DFT results

We ran DFT (r2SCAN) on migration of the Cr interstitial in RuSi (Pm-3m) (remark: not checked against measurements) and found that its solution energy at the highest saddle (against bulk Cr) is 7.21 eV and its energy of the true interstitial above the lowest form, where it takes a host atom's site is 0.00 eV.
We ran PBEsol on r2SCAN geometries on migration of the Pd interstitial in TaN (P-62m) (remark: not checked against measurements; may not be converged with the cell's size) and found that its solution energy at the highest saddle (against bulk Pd) is 10.52 eV.